h-BN (space group P63/mmc), nitrogen monovacancy, measured cell parameters, net charge 0, electron spin 1/2, defect symmetry close to Cs
functional: r2SCAN on HSE06 geometries
total spin-up minus spin-down population of the B atoms: 0.88 electrons
total spin-up minus spin-down population of the N atoms: 0.12 electrons

4H-SiC, boron at the silicon position, 4H host, h site of the Si sublattice, 0 charge state, spin-1/2, near-Cs symmetry
functional: PBEsol on HSE06 geometries
total spin-up minus spin-down population of the B atoms: 0.02 electrons
total spin-up minus spin-down population of the C atoms: 0.89 electrons
total spin-up minus spin-down population of the Si atoms: 0.09 electrons